Simulation summary

1. cerium cobalt germanide CeCoGe<sub>2</sub> (space group Cmcm, No. 63): r2SCAN average Bader volume per Ce atom 20.5 Å³, average Bader volume per Co atom 14.1 Å³, average Bader volume per Ge atom 19.8 Å³
2. sodium thallium iridium oxide Na<sub>3</sub>Tl<sub>3</sub>IrO<sub>8</sub> (space group R-3m, No. 166): r2SCAN N(E<sub>F</sub>) 0.25 per eV per atom
3. Ta4Cr3Mn (space group P4/mmm): r2SCAN d ln μ/d ln V of the magnetic moment μ 3.59, bulk modulus −V(∂P/∂V) 217 GPa
4. C<sub>10</sub>H<sub>7</sub>Br<sub>3</sub>N<sub>2</sub>O (space group P-1, No. 2): r2SCAN+rVV10 calculated E<sub>g</sub> (direct) 2.46 eV